{"formula": "monoclinic Cs4O4Rh(010)", "sg": "C2/m, #12", "case": "t_film = 6.6 Å", "xc": "HISS", "electron affinity (EA) [eV]": 0.51}
{"formula": "monoclinic I2S2Zr", "sg": "C2/m, #12", "case": "nanosheet, N = 2 layers", "xc": "HISS+SOC", "electron affinity (EA) [eV]": 4.30}
{"formula": "InAlAs2", "sg": "P3m1", "case": "(11-20) surface, 8.3 Å film", "xc": "PBEsol", "electron affinity (EA) [eV]": 3.89}
{"formula": "orthorhombic Mg2MnSe3(100)", "sg": "Imm2, #44", "case": "t_film = 4.2 Å", "xc": "optPBE-vdW", "remark": "not the ground state", "electron affinity (EA) [eV]": 4.28}
{"formula": "orthorhombic CoF3Na(110)", "sg": "Cmcm, #63", "case": "t_film = 11.4 Å", "xc": "r²SCAN", "electron affinity (EA) [eV]": 3.60}
{"formula": "monoclinic AsFrSe3(100)", "sg": "P21, #4", "case": "t_film = 14.8 Å", "xc": "r²SCAN", "electron affinity (EA) [eV]": 3.09}
{"formula": "rhombohedral KS2Sc(11-20)", "sg": "R-3m, #166", "case": "t_film = 7.6 Å", "xc": "HISS", "electron affinity (EA) [eV]": 1.93}
{"formula": "AgBS2", "case": "(100) film, about 13 Å thick (on the ordered crystal's own axes), with Se for the outermost S", "xc": "HSE06", "electron affinity (EA) [eV]": 3.95}
{"formula": "BiFS", "case": "substitutional O on the S site in a sheet, 25% O substitution", "xc": "LAK", "remark": "doubtful", "electron affinity (EA) [eV]": 5.14}
{"formula": "monoclinic Cd2CuGaS4(010)", "sg": "Cm, #8", "case": "t_film = 3.9 Å", "xc": "HSE06", "electron affinity (EA) [eV]": 3.25}
{"formula": "tetragonal Cd2OS(110)", "sg": "I-42d, #122", "case": "t_film = 3.9 Å", "xc": "PBEsol", "remark": "doubtful: this method may have relaxed the cell to another structure than the given one", "electron affinity (EA) [eV]": 4.18}
{"formula": "monoclinic ordered Sn0.6Ge0.4Se2", "sg": "C2/m, #12", "case": "nanosheet, 1L", "xc": "HSE06+D3(BJ)", "electron affinity (EA) [eV]": 5.41}
{"formula": "rhombohedral ClCsHRb(11-20)", "sg": "R3m, #160", "case": "t_film = 9.1 Å", "xc": "LDA", "electron affinity (EA) [eV]": 1.16}
{"formula": "Rb2ReI6", "sg": "Fm-3m", "case": "(111) surface, 19.4 Å film", "xc": "HSE06", "remark": "not the ground state", "electron affinity (EA) [eV]": 3.96}
{"formula": "TlCO2H", "case": "slab model of the (001) surface, ca. 9 Å thick, outermost oxygen exchanged for sulfur", "xc": "MS0", "electron affinity (EA) [eV]": 3.55}
{"formula": "monoclinic As3B2In2P(010)", "sg": "Cm, #8", "case": "t_film = 7.5 Å", "xc": "HSE12s", "electron affinity (EA) [eV]": 3.86}
{"formula": "BaCuAs", "sg": "I41md", "case": "(110) surface, 6.2 Å film", "xc": "rev-vdW-DF2", "electron affinity (EA) [eV]": 2.83}
{"formula": "tetragonal silver tetrabromomercurate(II)", "sg": "I-42m, #121", "case": "(101)-oriented surface, t_film = 5.4 Å", "xc": "TASK", "electron affinity (EA) [eV]": 3.79}
{"formula": "tetragonal Ag2GeHgTe4(100)", "sg": "I-42m, #121", "case": "t_film = 12.7 Å", "xc": "r²SCAN", "electron affinity (EA) [eV]": 4.80}
{"formula": "monoclinic Hf3S8Sn", "sg": "P2/m, #10", "case": "nanosheet, N = 2 layers", "xc": "rVV10", "electron affinity (EA) [eV]": 5.90}
{"formula": "cubic strontium fluorotitanate(001)", "sg": "Fm-3m, #225", "case": "t_film = 12.8 Å", "xc": "PBEsol", "electron affinity (EA) [eV]": 4.30}
{"formula": "monoclinic AsGeNSr2(010)", "sg": "P21/m, #11", "case": "t_film = 7.9 Å", "xc": "mBEEF", "electron affinity (EA) [eV]": 2.67}
{"formula": "FrLi2As", "sg": "Pmmn", "case": "(010) surface, 17.6 Å film", "xc": "BLYP", "electron affinity (EA) [eV]": 1.88}
{"formula": "monoclinic BaN3W(010)", "sg": "C2/m, #12", "case": "t_film = 7.7 Å", "xc": "HSE06", "electron affinity (EA) [eV]": 1.56}
{"formula": "monoclinic AgAs2(001)", "sg": "P21/c, #14", "case": "t_film = 11.6 Å", "xc": "HSE06", "electron affinity (EA) [eV]": 4.61}
{"formula": "orthorhombic dibarium silicide(001)", "sg": "Pnma, #62", "case": "t_film = 14.9 Å", "xc": "r2SCAN+D3(BJ)", "electron affinity (EA) [eV]": 1.78}
{"formula": "RhNbO4", "case": "(001) film, about 13 Å thick (on the ordered crystal's own axes), with S for the outermost O", "xc": "TM", "electron affinity (EA) [eV]": 5.51}
{"formula": "MgZn4S4Se", "sg": "Imm2", "case": "(100) surface, 7.7 Å film", "xc": "BEEF-vdW", "electron affinity (EA) [eV]": 3.87}
{"formula": "trigonal AsP", "sg": "P3m1, #156", "case": "nanosheet, N = 4 layers", "xc": "HISS", "remark": "doubtful: this k-mesh is coarse for a metal", "electron affinity (EA) [eV]": 5.46}
{"formula": "YWN3", "sg": "Cmcm", "case": "(001) surface, 6.0 Å film", "xc": "HSE06", "electron affinity (EA) [eV]": 3.79}
{"formula": "monoclinic ordered In0.5Al0.5P0.5As0.5(010)", "sg": "Cm, #8", "case": "t_film = 10.2 Å", "xc": "sX-LDA", "electron affinity (EA) [eV]": 4.40}
{"formula": "orthorhombic Cs2H2Pd(001)", "sg": "Pnnm, #58", "case": "t_film = 13.6 Å", "xc": "PBEsol", "electron affinity (EA) [eV]": 1.29}